DFT results

Calculations on P21/c Hf0.5Zr0.5O2 co-doped with 6.25% La and 3.12% Ce on the cation sublattice, charge-compensated by vacancies on 1.56% of O sites (zero stress, one Zr15Hf14La2CeO63 special quasirandom structure (SQS)) with DFT-PBEsol (remark: not checked against measurements) yield a shortest edge of the pseudocubic cell of 5.150 Å, a middle edge of the pseudocubic cell of 5.238 Å and a longest edge of the pseudocubic cell of 5.296 Å.

With DFT-r2SCAN, we obtain for an O atom (bonded to 1 In and 2 Ga at 1.84 to 2.08 Å) in amorphous indium gallium oxide with an atomic In:Ga ratio of 1:1 (melt-quench model no. 4, without defects) (remark: such values missed their lab check; a learned potential made the glass) a quadrupole coupling C_Q of ¹⁷O of 5.55 MHz and a field-gradient asymmetry η of 0.45.